LiNdCu2P2 (lithium neodymium copper phosphide) (P-3m1)
functional: r2SCAN
shear modulus: 61 GPa
Young's modulus: 150 GPa